{"compound": "SrSn4Te5", "space_group": "Immm", "system": "(105) surface, ending in SrSn4Te5 over SrSn4Te5, from the bulk band edges", "method": "DFT-HSE06", "electron affinity [eV]": 3.4}
{"compound": "Sr2ScGaO5", "space_group": "Ima2", "system": "(110) surface, ending in half a plane of Sc over SrO, from the bulk band edges", "method": "DFT-r2SCAN", "electron affinity [eV]": 0.2}
{"compound": "monoclinic Cu₂CdSiSe₃S(001) slab", "space_group": "Cm, #8", "system": "terminated by a half layer of Cu, with Se beneath, from the bulk band edges", "method": "DFT-r2SCAN", "electron affinity [eV]": 4.0}
{"compound": "rhombohedral WO₃(101̄1) slab", "space_group": "R3̄c, #167", "system": "terminated by a half layer of O, with O and W beneath, from the bulk band edges", "experiment": "WO3 (P21/c): electron affinity 6.4 eV", "method": "DFT-HSE06", "electron affinity [eV]": 7.9}